Computed values

We ran HSE06 on r2SCAN geometries on a Ga atom (neighbours O at 1.88, 1.88 and 1.89 Å; nearest metal Ga at 2.80 Å; 2.16 Å from the defect) with the most spin in its sphere at an O vacancy holding one H (charge 0; as H on metal; the missing O was bonded to 3 Ga; nearest metals Ga at 1.7 Å, Ga at 2.2 Å, Ga at 2.4 Å, Ga at 3.1 Å and Zn at 3.5 Å) in amorphous Ga-Zn oxide (Ga:Zn = 5:1) (remark: a learned potential made the glass; this form is never the stable one in HSE06) and found that its net s spin on the atom (in its PAW sphere) is 0.197 electrons, its net p spin on the atom (in its PAW sphere) is 0.128 electrons and its net d spin on the atom (in its PAW sphere) is 0.006 electrons. We ran r²SCAN on a Zn atom (neighbours O at 1.90, 2.01, 2.02 and 2.05 Å; H at 1.71 Å; nearest metal Zn at 2.88 Å; 1.71 Å from the defect) at an O vacancy holding two H (charge +1; as two H on metals; the missing O was bonded to 2 In and 1 Ga; nearest metals Ga at 1.7 Å, In at 2.1 Å, Zn at 3.1 Å, In at 3.3 Å and Zn at 3.3 Å) in a-InGaZnO (In:Ga:Zn = 5:1:6) (remark: a learned potential made the glass; the structure isn't a minimum in HSE06; this form is never the stable one in HSE06) and found that its net s spin on the atom (in its PAW sphere) is -0.014 electrons, its net p spin on the atom (in its PAW sphere) is 0.006 electrons and its net d spin on the atom (in its PAW sphere) is 0.095 electrons. When an In atom (neighbours O at 2.07, 2.08, 2.10, 2.14 and 2.26 Å; nearest metal Zn at 2.96 Å; 5.43 Å from the defect) at an O vacancy holding one H (charge 0; as H on metal; the missing O was bonded to 1 In and 3 Zn; nearest metals Zn at 1.7 Å, Zn at 1.9 Å, Zn at 2.6 Å, In at 2.7 Å and Ga at 3.2 Å) in InGaZnO₄ in the amorphous phase is calculated with HSE06 on r2SCAN geometries (remark: a learned potential made the glass; this form is never the stable one in HSE06), the net s spin on the atom (in its PAW sphere) is 0.004 electrons, the net p spin on the atom (in its PAW sphere) is 0.001 electrons and the net d spin on the atom (in its PAW sphere) is 0.000 electrons. When a Zn atom (neighbours O at 1.93, 1.97 and 2.06 Å; nearest metal Ga at 2.97 Å; 1.91 Å from the defect) at an O vacancy (charge +1; the missing O was bonded to 1 Ga and 3 Zn; nearest metals Ga at 1.8 Å, Zn at 1.9 Å, Zn at 2.3 Å, Zn at 2.7 Å and Zn at 3.0 Å) in a-InGaZnO (In:Ga:Zn = 1:3:6) is calculated with r²SCAN (remark: a learned potential made the glass; this form is never the stable one in HSE06), the net s spin on the atom (in its PAW sphere) is 0.028 electrons, the net p spin on the atom (in its PAW sphere) is 0.036 electrons and the net d spin on the atom (in its PAW sphere) is 0.013 electrons. We ran LAK on r2SCAN geometries on an In atom (neighbours O at 2.01, 2.04, 2.06 and 2.16 Å; nearest metal Ga at 3.13 Å; 2.31 Å from the defect) at an O vacancy (charge +1; the missing O was bonded to 2 In and 1 Ga; nearest metals In at 1.7 Å, Ga at 2.0 Å, In at 2.3 Å, In at 3.0 Å and In at 3.4 Å) in a-InGaZnO (In:Ga:Zn = 3:1:1) (remark: a learned potential made the glass; it may ionize in a larger cell; this form is never the stable one in HSE06) and found that its net s spin on the atom (in its PAW sphere) is 0.005 electrons, its net p spin on the atom (in its PAW sphere) is 0.003 electrons and its net d spin on the atom (in its PAW sphere) is 0.005 electrons. We ran LAK on r2SCAN geometries on an In atom (neighbours O at 2.02, 2.15, 2.23 and 2.45 Å; nearest metal In at 3.21 Å; 1.73 Å from the defect) with the most spin in its sphere at an O vacancy (charge +1; the missing O was bonded to 2 In, 1 Ga and 1 Zn; nearest metals In at 1.7 Å, In at 1.9 Å, Ga at 2.2 Å, Zn at 3.0 Å and Ga at 3.4 Å) in a-InGaZnO (In:Ga:Zn = 3:1:2) (remark: a learned potential made the glass; it may ionize in a larger cell; this form is never the stable one in HSE06) and found that its net s spin on the atom (in its PAW sphere) is 0.106 electrons, its net p spin on the atom (in its PAW sphere) is 0.073 electrons and its net d spin on the atom (in its PAW sphere) is 0.005 electrons. When an O atom (neighbours Ga at 1.82 Å (which has 4 O), Ga at 1.83 Å (4 O), In at 2.14 Å (4 O); 5.56 Å from the defect) at an O vacancy holding one H (charge 0; as H on metal; the missing O was bonded to 1 In and 2 Ga; nearest metals Ga at 1.8 Å, In at 2.1 Å, Ga at 2.7 Å, Ga at 3.5 Å and Ga at 3.6 Å) in amorphous In-Ga-O with In:Ga = 1:5 is calculated with LAK on r2SCAN geometries (remark: a learned potential made the glass; it may ionize in a larger cell; this form is never the stable one in HSE06), the net s spin on the atom (in its PAW sphere) is 0.017 electrons and the net p spin on the atom (in its PAW sphere) is 0.032 electrons. When an In atom (neighbours O at 2.04, 2.07, 2.11, 2.15 and 2.31 Å; nearest metal Ga at 3.03 Å; 5.08 Å from the defect) at an O vacancy (charge +1; the missing O was bonded to 2 In and 1 Ga; nearest metals In at 2.0 Å, In at 3.0 Å, Ga at 3.1 Å, Ga at 3.2 Å and Ga at 3.3 Å) in amorphous In-Ga oxide (In:Ga = 1:1) is calculated with LAK on r2SCAN geometries (remark: a learned potential made the glass; this form is never the stable one in HSE06), the net s spin on the atom (in its PAW sphere) is 0.004 electrons, the net p spin on the atom (in its PAW sphere) is 0.002 electrons and the net d spin on the atom (in its PAW sphere) is 0.001 electrons.